- triclinic AlSH (space group P1): AFQMC cohesive energy of the solid 3.697 eV per atom
- cubic VFe3 (space group Pm-3m): SCAN (remark: doubtful) D(E) averaged from about 0.2 eV below to about 0.2 eV above EF 0.937 states/eV per atom, avg. Fermi velocity vF 2.305 10⁵ m/s, DOS spin polarization near EF -93.22 %, maximum local spin moment 2.318 μ_B